Simulation summary

crystal; case; method; shortest bond from adsorbate In to surface Ru [Å]
InCl3 adsorbed on bare Ru(0001); coverage 0.99 per nm², reacted: split into InCl (on Ru) and 2 × Cl (on Ru), 2 In-Cl bonds opened; rev-vdW-DF2; 2.74